Crystal; Case; Method; Remark; Result
V_O carrying 2 extra H atoms near the HfO2/Ge(001) heterointerface; 0.4 Å into the amorphous HfO2 from interface 1, the upper (001) face of Ge against HfO2; HSE06; "one site in one model; the passivant doesn't stay bonded at the defect; this method missed its lab check"; isotropic Ge-73 hyperfine coupling of the atom with the most spin (charge state +3) -117.4 MHz
a Ge vacancy near the interface of SiO2 on Ge(001); 2.0 Å into the Ge from interface 1, at a site bonded to 4 Ge; HSE06; "one site in one model; this method missed its lab check"; isotropic Ge-73 hyperfine coupling of the atom with the most spin (charge state -3) -251.7 MHz